According to r2SCAN, Ca2Rh5GaB2 in P4/mbm has an unscreened Drude plasma energy of 3.66 eV, a smallest principal value of unscreened ħω_p of 3.36 eV, a ħω of the lowest plasmon of 13.17 eV, an absorptance averaged over the solar spectrum in the opaque limit of 47 %, a fraction of daylight transmitted by a 10-nm-thick film of 31 % and a hyperbolic bandwidth of 0.00 eV.

According to r2SCAN, Hf2Pd4In3 in P-3m1 has an unscreened Drude plasma energy of 3.53 eV, a smallest principal value of unscreened ħω_p of 3.10 eV, a ħω of the lowest plasmon of 12.54 eV, an absorptance averaged over the solar spectrum in the opaque limit of 46 %, a fraction of daylight transmitted by a 10-nm-thick film of 31 % and a hyperbolic bandwidth of 0.00 eV.

At the r2SCAN level, Ti3Nb3Si2 in R32 shows an unscreened Drude plasma energy of 3.46 eV, a smallest principal value of unscreened ħω_p of 3.38 eV, a ħω of the lowest plasmon of 18.71 eV, a plasmonic figure of merit −ε′/ε″ at 633 nm of 0.02, an absorptance averaged over the solar spectrum in the opaque limit of 38 % and a fraction of daylight transmitted by a 10-nm-thick film of 19 %.

At the r2SCAN level, Sc2RuRh in Fm-3m shows an unscreened Drude plasma energy of 6.46 eV, a ħω of the lowest plasmon of 10.90 eV, a plasmonic figure of merit −ε′/ε″ at 633 nm of 0.28, an absorptance averaged over the solar spectrum in the opaque limit of 42 %, a fraction of daylight transmitted by a 10-nm-thick film of 40 % and a mean imaginary part of the interband dielectric function from 800 to 2500 nm of 20.

At the r2SCAN level, Zr2Rh5GaB2 in P4/mbm shows an unscreened Drude plasma energy of 3.98 eV, a smallest principal value of unscreened ħω_p of 1.90 eV, a ħω of the lowest plasmon of 13.83 eV, an absorptance averaged over the solar spectrum in the opaque limit of 46 %, a fraction of daylight transmitted by a 10-nm-thick film of 23 % and a hyperbolic bandwidth of 0.00 eV.

According to r2SCAN, Ru2Rh in Cmcm has an unscreened Drude plasma energy of 6.75 eV, a smallest principal value of unscreened ħω_p of 4.92 eV, a ħω of the lowest plasmon of 10.10 eV, a plasmonic figure of merit −ε′/ε″ at 633 nm of 0.19, an absorptance averaged over the solar spectrum in the opaque limit of 25 % and a fraction of daylight transmitted by a 10-nm-thick film of 6 %.

According to r2SCAN, La2AgGa2 in C2/m has an unscreened Drude plasma energy of 2.27 eV, a smallest principal value of unscreened ħω_p of 1.88 eV, a ħω of the lowest plasmon of 12.16 eV, a plasmonic figure of merit −ε′/ε″ at 633 nm of 0.05, an absorptance averaged over the solar spectrum in the opaque limit of 44 % and a fraction of daylight transmitted by a 10-nm-thick film of 26 %.

At the r²SCAN+rVV10 level, La2GaTe in P4/mmm shows an unscreened Drude plasma energy of 3.18 eV, a smallest principal value of unscreened ħω_p of 2.93 eV, a ħω of the lowest plasmon of 11.40 eV, an absorptance averaged over the solar spectrum in the opaque limit of 53 %, a fraction of daylight transmitted by a 10-nm-thick film of 45 % and a hyperbolic bandwidth of 0.00 eV.

At the r2SCAN level, HfFeCoSi2 in I-4m2 shows an unscreened Drude plasma energy of 4.18 eV, a smallest principal value of unscreened ħω_p of 3.66 eV, a ħω of the lowest plasmon of 20.02 eV, an absorptance averaged over the solar spectrum in the opaque limit of 47 %, a fraction of daylight transmitted by a 10-nm-thick film of 34 % and a hyperbolic bandwidth of 0.00 eV.

At the r2SCAN level, Ca2Rh2Zn15 in R-3m shows an unscreened Drude plasma energy of 3.90 eV, a smallest principal value of unscreened ħω_p of 3.61 eV, a ħω of the lowest plasmon of 11.95 eV, a plasmonic figure of merit −ε′/ε″ at 633 nm of 0.66, an absorptance averaged over the solar spectrum in the opaque limit of 29 % and a fraction of daylight transmitted by a 10-nm-thick film of 23 %.

According to r2SCAN, TiCuB in Cmcm has an unscreened Drude plasma energy of 3.80 eV, a smallest principal value of unscreened ħω_p of 1.95 eV, a ħω of the lowest plasmon of 18.51 eV, an absorptance averaged over the solar spectrum in the opaque limit of 48 %, a fraction of daylight transmitted by a 10-nm-thick film of 21 % and a hyperbolic bandwidth of 0.14 eV.

At the r2SCAN level, Pt3AgB in Imm2 shows an unscreened Drude plasma energy of 5.77 eV, a smallest principal value of unscreened ħω_p of 4.55 eV, a ħω of the lowest plasmon of 21.01 eV, a plasmonic figure of merit −ε′/ε″ at 633 nm of 0.36, an absorptance averaged over the solar spectrum in the opaque limit of 37 % and a fraction of daylight transmitted by a 10-nm-thick film of 27 %.

According to r2SCAN, Zr6IrSn2 in P-62m has an unscreened Drude plasma energy of 3.73 eV, a smallest principal value of unscreened ħω_p of 2.40 eV, a ħω of the lowest plasmon of 16.46 eV, a plasmonic figure of merit −ε′/ε″ at 633 nm of 0.02, an absorptance averaged over the solar spectrum in the opaque limit of 45 % and a fraction of daylight transmitted by a 10-nm-thick film of 27 %.

According to r2SCAN, Au2Zn2In in P4/mbm has an unscreened Drude plasma energy of 7.21 eV, a ħω of the lowest plasmon of 10.17 eV, a plasmonic figure of merit −ε′/ε″ at 633 nm of 1.3, an absorptance averaged over the solar spectrum in the opaque limit of 18 %, a fraction of daylight transmitted by a 10-nm-thick film of 16 % and a hyperbolic bandwidth of 0.00 eV.

At the r2SCAN level, Hf2MoIr in P4/mmm shows an unscreened Drude plasma energy of 5.23 eV, a smallest principal value of unscreened ħω_p of 4.78 eV, a ħω of the lowest plasmon of 13.90 eV, an absorptance averaged over the solar spectrum in the opaque limit of 41 %, a fraction of daylight transmitted by a 10-nm-thick film of 23 % and a hyperbolic bandwidth of 0.00 eV.

According to r2SCAN, Sr2Al3Si4 in Cmce has an unscreened Drude plasma energy of 3.51 eV, a smallest principal value of unscreened ħω_p of 2.04 eV, a ħω of the lowest plasmon of 14.33 eV, an absorptance averaged over the solar spectrum in the opaque limit of 39 %, a fraction of daylight transmitted by a 10-nm-thick film of 16 % and a hyperbolic bandwidth of 0.28 eV.

According to r2SCAN, CaYGa2 in Fm-3m has an unscreened Drude plasma energy of 5.41 eV, a ħω of the lowest plasmon of 11.62 eV, an absorptance averaged over the solar spectrum in the opaque limit of 39 %, a fraction of daylight transmitted by a 10-nm-thick film of 16 % and a mean imaginary part of the interband dielectric function from 800 to 2500 nm of 16.

At the r2SCAN level, LaRuPd2Al4 in R-3m shows an unscreened Drude plasma energy of 4.03 eV, a smallest principal value of unscreened ħω_p of 2.37 eV, a ħω of the lowest plasmon of 15.45 eV, an absorptance averaged over the solar spectrum in the opaque limit of 46 %, a fraction of daylight transmitted by a 10-nm-thick film of 29 % and a hyperbolic bandwidth of 0.00 eV.

According to r2SCAN, Mg3Cu2Ga in Fd-3m has an unscreened Drude plasma energy of 3.22 eV, a ħω of the lowest plasmon of 12.86 eV, a plasmonic figure of merit −ε′/ε″ at 633 nm of 0.94, an absorptance averaged over the solar spectrum in the opaque limit of 25 %, a fraction of daylight transmitted by a 10-nm-thick film of 16 % and a mean imaginary part of the interband dielectric function from 800 to 2500 nm of 82.

At the r2SCAN level, Sc3Te2Se in C2/m shows an unscreened Drude plasma energy of 1.88 eV, a smallest principal value of unscreened ħω_p of 1.39 eV, a ħω of the lowest plasmon of 17.57 eV, a plasmonic figure of merit −ε′/ε″ at 633 nm of 0.19, an absorptance averaged over the solar spectrum in the opaque limit of 54 % and a fraction of daylight transmitted by a 10-nm-thick film of 66 %.

According to r2SCAN, Sr2Au3Ga4Si2 in Cmmm has an unscreened Drude plasma energy of 5.08 eV, a smallest principal value of unscreened ħω_p of 3.33 eV, a ħω of the lowest plasmon of 13.00 eV, a plasmonic figure of merit −ε′/ε″ at 633 nm of 0.19, an absorptance averaged over the solar spectrum in the opaque limit of 37 % and a fraction of daylight transmitted by a 10-nm-thick film of 29 %.

According to r2SCAN, Li4AgGe in Cmcm has an unscreened Drude plasma energy of 4.40 eV, a smallest principal value of unscreened ħω_p of 3.36 eV, a ħω of the lowest plasmon of 11.22 eV, a plasmonic figure of merit −ε′/ε″ at 633 nm of 0.39, an absorptance averaged over the solar spectrum in the opaque limit of 42 % and a fraction of daylight transmitted by a 10-nm-thick film of 33 %.

At the r²SCAN+rVV10 level, La3SnSb in Cmmm shows an unscreened Drude plasma energy of 1.36 eV, a smallest principal value of unscreened ħω_p of 1.06 eV, a ħω of the lowest plasmon of 12.45 eV, an absorptance averaged over the solar spectrum in the opaque limit of 53 %, a fraction of daylight transmitted by a 10-nm-thick film of 31 % and a hyperbolic bandwidth of 0.00 eV.

At the r2SCAN level, Ta3Ru5 in Pbam shows an unscreened Drude plasma energy of 3.35 eV, a smallest principal value of unscreened ħω_p of 2.73 eV, a ħω of the lowest plasmon of 11.29 eV, an absorptance averaged over the solar spectrum in the opaque limit of 43 %, a fraction of daylight transmitted by a 10-nm-thick film of 14 % and a hyperbolic bandwidth of 0.00 eV.